Compound & Space group & System & Method & Result & observed \\
\hline
SrMg (110) surface & #221 & - & r2SCAN & work function 2.84 eV & - \\
AgNbO$_{3}$ (silver niobium oxide) & #12 & - & r2SCAN & ε$_{∞}$ (r2SCAN) 5.21 & - \\
rutile stannic oxide & #136 & - & HSEsol & calculated direct band gap 3.07 eV; crystal density 7.09 g/cm^3; E$_{hull}$ (compound itself excluded from the hull) -509 meV/atom & band gap 3.6 eV (tetragonal), density 7 g/cm³ (288 to 298 K) \\
W$_{2}$Mo & #69 & - & r2SCAN & formation enthalpy 0.00 eV atom⁻¹ & - \\
beta-cadmium diphosphide & - & Ne at an interstitial site & r2SCAN & binding energy of a single interstitial Ne atom -0.73 eV; volume occupied by a single inserted Ne atom 7.0 Å3; net cell magnetic moment change ΔM for one added Ne atom 0.00 Bohr magnetons & - \\
ZrNi$_{4}$Au & #216 & - & r2SCAN & mean atomic volume 13.0 Å3/atom & - \\
Ba$_{2}$PtSn$_{6}$ & #164 & - & r2SCAN & formation enthalpy -0.58 eV atom⁻¹ & - \\
AgAlSiSe4 & I-4 & (105) surface & r²SCAN+rVV10 & specific surface energy 0.52 J m-2 & - \\